First-principles data

DFT-PBE predicts that tetragonal SrZrCu4Si4 (space group P4mm) (using the SrZrPd4Si4 cell parameters) has a ⟨dNN⟩ of 2.552 Å and an average distance from the Cu site to its first coordination shell of 2.449 Å.

rev-vdW-DF2 gives FeCoSeTe (space group Pmm2) (-0.75% biaxial strain in the (001) plane) an atomic volume of 19.4 Å^3/atom.